{"compound": "Sr2HfTiO6 (strontium hafnium titanium oxide)", "space_group": "P4/mmm", "method": "PBEsol", "remark": "doubtful", "harmonic average of the effective mass of holes over crystal directions [m₀]": 1.256}
{"compound": "GeHf5N8", "space_group": "R-3m", "method": "PBEsol", "harmonic average of the effective mass of holes over crystal directions [m₀]": 0.602}
{"compound": "zincite (ZnO)", "system": "with the lattice vectors of MgO", "expt.": "unstrained ZnO (wurtzite, P63mc): hole mass 0.59 m_e (single value)", "method": "PBEsol", "harmonic average of the effective mass of holes over crystal directions [m₀]": 0.409}
{"compound": "InNa2AgO2", "space_group": "I4mm", "method": "PBE", "remark": "doubtful: the gap is so narrow that the bands may be inverted", "harmonic average of the effective mass of holes over crystal directions [m₀]": 0.419}